4H-SiC (11-20) surface with the remaining sites H-covered, reaction SiHCl3(g) → SiHCl2* + Cl* (dissociative adsorption; SiHCl2 goes to the C atom and Cl to the Si atom) at two bonded surface atoms (bare Si and bare C), 1.07 nm² surface cell by transition-state theory on r²SCAN+rVV10 (remark: this method missed its lab check on barriers) => base-10 logarithm of the per-site rate (s⁻¹, per free site) of barrier crossing from the gas at 1 Torr and 1100 °C 2.2, base-10 logarithm of the per-site rate (s⁻¹, per free site) of barrier crossing from the gas at 1 Torr and 1350 °C 2.1, base-10 logarithm of the per-site rate (s⁻¹, per free site) of barrier crossing from the gas at 1 Torr and 1600 °C 2.1, log k (base 10, s⁻¹) referenced to the adsorbed state, T = 1100 °C 11.4, log k (base 10, s⁻¹) referenced to the adsorbed state, T = 1350 °C 11.4, log k (base 10, s⁻¹) referenced to the adsorbed state, T = 1600 °C 11.5
a shorted capacitor of wurtzite ZnO (0001) between N-ended TaN(111) electrodes, 8 cation planes thick, rock-salt TaN strained to fit the film, abrupt single-domain model, planes counted from the interface that the polarization points away from by r²SCAN+rVV10 (remark: not checked against measurements; an electrode reconstructed) => mean Bader charge per cation in cation plane 1 1.26 e, mean Bader charge per cation in cation plane 2 1.26 e, mean Bader charge per cation in cation plane 3 1.26 e, mean Bader charge per cation in cation plane 4 1.26 e, mean Bader charge per cation in cation plane 5 1.27 e, mean Bader charge per cation in cation plane 6 1.27 e
gas-phase dissociative electron attachment e⁻ + TaMeCl → TaMe + Cl⁻ by CCSD(T)//ωB97X-D3(BJ) (remark: not checked against measurements; a ground state's spin is unsure) => 0 K thermochemical threshold energy 1.19 eV
rutile TiO2, (100) film at -2% biaxial strain, space group Pnnm, the ideal rutile cell's axes by r²SCAN+rVV10 (remark: this method missed its lab check; r2SCAN+rVV10 missed a lab check of how strain shifts anatase's soft mode; undoped rutile TiO2 comes out much too soft) => soft-mode frequency along the a axis 124 1/cm, frequency of the b-polarised soft phonon 150 1/cm, soft phonon frequency for polarization along c 160 1/cm, ratio of the soft-mode dielectric strength to the ionic permittivity along a 0.98, ratio of the soft-mode dielectric strength to the ionic permittivity along b 0.97, c-axis soft-mode contribution normalized to the c-axis ionic dielectric constant 1
gas-phase dissociation AlMe2Ph⁻ → AlMePh⁻ + CH3 by ωB97M-V//ωB97X-D3(BJ) (remark: not checked against measurements) => dissociation energy D_0 2.52 eV
TiCp(NMe2)3 adsorbed on bare Cu(111), non-dissociative adsorption, θ = 0.67 nm⁻² by r²SCAN+rVV10 => adsorbate net charge from Bader analysis 0.02 e, work function shift upon adsorption -0.88 eV
gas-phase ion-pair dissociation e⁻ + CF3CH2I → CF3CH2⁺ (rearranged) + I⁻ + e⁻, parent molecule: 1,1,1-trifluoro-2-iodoethane by CCSD(T)//ωB97X-D3(BJ) (remark: not checked against measurements) => 0 K thermochemical threshold energy 8.38 eV
near-interface N dangling bond back-bonded to two Si for Si3N4 on polar GaN faces, 2.7 Å into the amorphous Si3N4 from interface 1, the Ga face, (0001), of GaN against Si3N4, total charge 0, reaction: N• + H2 → N-H + H by RPBE (remark: one path at one site in one model; the released atom ends up bonded, not free; not checked against measurements) => initial-state energy, EIS, with the lone neutral dangling bond and H2 in the gas phase as the energy zero 1.20 eV, apparent activation energy relative to the separated neutral dangling bond and gas-phase H2 1.44 eV, final-state energy on the reaction path, measured from the unreacted neutral dangling bond and isolated H2 -0.22 eV, E(separated products) − E(separated reactants) 0.26 eV
isolated Hf atom on a suspended pristine 1H-WS2 monolayer by HSE06+rVV10 on r²SCAN+rVV10 geometries (remark: not checked against measurements; a trap on the path costs more to leave; assumes that the spin changes freely) => trans-sheet penetration energy barrier measured from the as-landed position 3.09 eV
L12 Zr3Al(111) with a flat, clean surface, primitive surface cell by LAK + Boltzmann transport (remark: the same calculation in r2SCAN missed its lab check on pure metals; a lower electronic state was found but not used) => diffuse scattering fraction 1 - p (0 for specular scattering) 0.842, thickness-normalized surface resistivity contribution, Δρ·t per surface, thick film 20.82 μΩ cm nm, complement of the specularity parameter, 1 - p, before structural relaxation (0 for specular scattering) 0.867, surface-scattering contribution to the resistivity–thickness product per surface, thick-film limit, for fully diffuse scattering (p = 0) 24.73 μΩ cm nm
α-Al2O3 (R-3c), Mg_Al-V_O pair, lowest-energy configuration for each charge state by HSE06 (remark: not checked against measurements) => lowest eigenvalue of the elastic dipole tensor in charge state +1, with the Fermi level at the VBM (positive for lattice expansion) 3.9 eV, middle eigenvalue of the elastic dipole tensor, charge state +1, EF at the valence band maximum (positive for lattice expansion) 8.6 eV, maximum eigenvalue of the elastic dipole tensor Pij for q = +1 and EF = E_VBM (positive = expansive) 14.1 eV
hydroxylated monoclinic HfO2(-111), with 2.3 terminal OH and 2.3 bridging OH per nm², surface O atom (bonded to 2 H and 2 Hf; donating an H bond to O; 0.5 Å below the adsorbate-free surface's top heavy atom) beside reacted SOCl2 (split into ClOS (on Hf and O) and Cl (on Hf)), coverage 0.76 per nm² by HSE06 ΔSCF on r²SCAN+rVV10 geometries (remark: its lab check passed, but had no case like this; other products may be lower) => O 1s core-electron binding energy (CEBE) from the adsorbate-free substrate's vacuum level on a scale anchored to one measured line 539.57 eV, O 1s binding energy shift relative to the substrate peak 4.38 eV
the reaction MoCl4* + SiI3* → MoCl3* + SiClI3* on Si-terminated tetragonal MoSi2(112) by rev-vdW-DF2 (remark: this method missed its lab check; the surface itself rearranges; further bonds break past the saddle) => reaction barrier referenced to the separately adsorbed reactants 0.39 eV
Ru_1 on Pt(111) by transition-state theory on r²SCAN+rVV10 (remark: this method missed its lab check on barriers) => jump rate per path along the easiest diffusion direction at 25 °C 1.6e+08 s⁻¹, jump rate per path along the easiest diffusion direction at 100 °C 1.2e+09 s⁻¹, jump rate per path along the easiest diffusion direction at 250 °C 1.1e+10 s⁻¹, jump rate per path along the easiest diffusion direction at 400 °C 3.8e+10 s⁻¹
amorphous Si-O-C network in which 9% of the atoms are C and none are H (model stoichiometry Si42C10O64), one HCl molecule, one amorphous cell, at its Si10C1O9 ring bottleneck, nearest atom 2.32 Å from the center in the gas-free matrix, minimum penetrant–matrix distance H–O 1.65 Å by transition-state theory on r²SCAN+rVV10 (remark: not checked against measurements; the glass is a bond-switching model; may hold only below about 10^4 Pa; for the intact gas, which may also react with the glass; the top is approximate, as no saddle converged; uncertain by an order of magnitude or more; a real film may be far more permeable) => decimal logarithm of the permeability P (mol m⁻¹ s⁻¹ Pa⁻¹) of that simulation cell in the dilute-gas limit at 25 °C -27.5
GaAl7N8 (Cm), Mo on Al's site, an ordered alloy, on the 4b site with 4 N neighbours at a mean 1.89 Å by G0W0@r²SCAN + r²SCAN relaxation energies (remark: less sure for a partly filled d or f shell; an unsure finite-size correction; the host's gap may be too narrow; not converged with the cell's size; not checked against measurements) => charge-state transition level (2+/3+) referenced to the VBM 1.30 eV
gaseous InOI, name: iodooxoindium by ωB97M-V//ωB97X-D3(BJ) => E(cation//rearranged cation) − E(cation//neutral) -1.16 eV, anion relaxation energy (E_relaxed − E_neutral geometry) -1.11 eV
amorphous In-Ga-Zn oxide (In:Ga:Zn = 2:1:2), O atom (bonded to 1 In and 2 Zn; to 2 In and 1 Zn without the defect; 2.83 Å from the defect) at an O vacancy holding two H (charge 0; as two H on metals; the missing O was bonded to 1 In, 1 Ga and 2 Zn; nearest metals Zn at 2.0 Å, Zn at 2.0 Å, Ga at 2.5 Å, In at 2.8 Å and Zn at 3.1 Å) by r²SCAN (remark: not checked against measurements; a learned potential made the glass; includes a lasting rearrangement of the glass; with the core hole its sign may differ) => O 1s XPS binding energy shift (initial-state approximation) referenced to the mean of all O sites in the defect-free film -0.09 eV, initial-state ΔBE(O 1s) vs. the same atom without the defect -0.09 eV
interstitial O atom in the vicinity of the a-Al2O3/a-InGaZnO4 interface, 5.3 Å into the amorphous InGaZnO4 from interface 2, bonded to 1 Ga + 1 O + 1 Zn at charge +2, bonded to 1 Ga + 2 In at charge -2 by TASK (remark: one site in one model; not converged with the cell's size; its depth differs with its charge; the same calculation in HSE06 missed its lab check) => disproportionation energy U_eff for 2 D^q → D^(q+1) + D^(q−1), q = -1 -0.56 eV
(Ca, Zr)-codoped w-GaN with Ca on 8.33% and Zr on 8.33% of cation sites, film orientation (0001), -2% biaxial strain, single quasi-random Ga40Ca4Zr4N48 supercell, mono-domain by PBEsol (remark: not checked against measurements) => stiffness tensor element c11 302 GPa, stiffness tensor element c12 147 GPa, stiffness tensor element c13 113 GPa, stiffness tensor element c33 317 GPa, stiffness tensor element c44 67 GPa
O2 adsorbed on TiN(100) exposing both N and Ti atoms by optB88-vdW//rev-vdW-DF2 (remark: the same calculation in rev-vdW-DF2 missed its lab check on binding energies) => adsorption free energy in the harmonic approximation at 200 °C and 10 Pa -1.94 eV, adsorption free energy in the harmonic approximation at 300 °C and 10 Pa -1.69 eV, adsorption free energy in the harmonic approximation at 400 °C and 10 Pa -1.44 eV
clean (0001) surface of ruthenium, reaction Hf(OtBu)4 → Hf(OtBu)3* + OtBu* (Hf(OtBu)4 = tetrakis(tert-butoxo)hafnium) at a full inhibitor layer of acetylacetone (enol) (bound by Hacac → C5H7O2* + ½ H2; 2.5 per nm²), less one molecule per cell,, 1.57 nm² supercell by r²SCAN+rVV10 (remark: not checked against measurements) => ΔE, separated reactants → adsorbed products -0.71 eV
gas-phase electron-impact dissociative ionization HfO(OH)2 + e⁻ → O⁺ + Hf(OH)2 + 2e⁻ by ωB97M-V//ωB97X-D3(BJ) (remark: not checked against measurements) => 0 K thermochemical threshold energy 20.57 eV
initially bare Si(100), with buckled dimers (p(2×2)), after adsorbing 8.5 H per nm², 1.18 nm² cell by rev-vdW-DF2//r²SCAN+rVV10 (remark: a rebuilt layer, which a real surface needn't reach; r2SCAN+rVV10 missed its lab check on level shifts) => E_vac(modified) − E_vac(unmodified), each relative to the potential deep in the slab -0.32 eV
amorphous In-Ga-Zn-O (In:Ga:Zn = 1:3:6), O atom (bonded to 4 Zn; 3.56 Å from the defect) at an O vacancy (charge +2; the missing O was bonded to 1 Ga and 3 Zn; nearest metals Zn at 2.1 Å, Ga at 2.3 Å, Zn at 2.5 Å, Zn at 2.6 Å and Zn at 3.1 Å) by r²SCAN (remark: such values missed their lab check; a learned potential made the glass; includes a lasting rearrangement of the glass) => nuclear quadrupole coupling constant C_Q of ¹⁷O 2.27 MHz, quadrupole asymmetry parameter η 0.72
gas-phase dissociation ZnEt2(NHMe2) → ZnEt(NHMe2) + C2H5 by r²SCAN-D4//ωB97X-D3(BJ) (remark: not checked against measurements) => 0 K bond dissociation energy 2.64 eV
aqueous cleavage of the Si-N bond of Si(OH)3-NHSiH3 (a cluster model of silicon nitride) by acetic acid, 3 additional explicit water molecules, 1 M etchant, associative mechanism by r²SCAN-D4/SMD//B3LYP-D4 (remark: this method missed its lab check; the change with temperature is unreliable; ωB97M-V's Si-N barriers are far below those from measured etch rates) => decadic logarithm of the Eyring–Polanyi rate per bond in s⁻¹ at 80 °C with etchant at 1 mol dm⁻³ 5.0
RhBi3 (Pnma), after r2SCAN structural relaxation, unit cell with b < a < c by r²SCAN (remark: without dispersion, so weakly bound layers or chains may lie too far apart) => resistivity–mean free path product for transport along a, constant-λ approximation 32.0 ×10⁻¹⁶ Ω m², ρ₀λ product along b (constant mean free path approximation) 15.3 ×10⁻¹⁶ Ω m², resistivity–mean free path product for transport along c, constant-λ approximation 28.4 ×10⁻¹⁶ Ω m², resistivity times electron mean free path (same λ for all states, from the directional mean of the conductivity) 22.8 ×10⁻¹⁶ Ω m²
Al/Ni-terminated NiAl(110) with one Al atom 2.1 Å below the surface replaced by As by rev-vdW-DF2 (remark: this method missed its lab check on pure metals) => formation energy of substitutional As at the Al site relative to AsH3(g) − 3/2 H2(g) and Al(s) 0.61 eV, energy of the impurity at this site relative to the same kind of site 4.2 Å deep (negative means more stable here) -0.27 eV
α-cristobalite SiO2(101) surface with 4.9 single silanol groups per nm², F atom (in ClF2; bonded to Cl; F-Cl 1.64 Å) of reacted ClF3 (split into ClF2HO (with OH from the slab, with no bond to the surface) and F (on Si)), adsorption density 0.61 nm⁻² by r²SCAN ΔSCF on r²SCAN+rVV10 geometries (remark: not checked against measurements; other products may be lower) => initial-state part of the F 1s shift (relative to F bonded to Cl in gaseous ClF3, the mean over its unlike such atoms) 0.18 eV
Al solute atom at a CSL interface of Mo(110) and Ru(0001), one impurity atom per 1.05 nm², near-coincidence match of 15:16 surface cells, in-plane rotation 24.7°, misfit accommodated by straining the ruthenium 3% and 0.9% by PBEsol (remark: the same calculation in r2SCAN missed its lab check; an idealized interface, with no sites tried inside the Ru) => solute-induced change in the work of separation per solute atom in the Rice-Wang model, solute on the Mo side after fracture (negative = embrittling) -0.58 eV
amorphous In-Ga-Zn-O (In:Ga:Zn = 1:2:1), O atom (neighbours Ga at 1.84 Å (which has 4 O), Ga at 1.89 Å (4 O), In at 2.17 Å (5 O); 2.66 Å from the defect) at an O vacancy (charge 0; the missing O was bonded to 3 Ga; nearest metals Ga at 1.6 Å, Ga at 1.6 Å, Ga at 2.4 Å, Ga at 3.2 Å and Zn at 3.4 Å) by r²SCAN (remark: not checked against measurements; a learned potential made the glass; with the core hole its sign may differ) => O 1s XPS binding energy shift (initial-state approximation) referenced to the mean of all O sites in the defect-free film 0.60 eV, initial-state ΔBE(O 1s) vs. the same atom without the defect 0.37 eV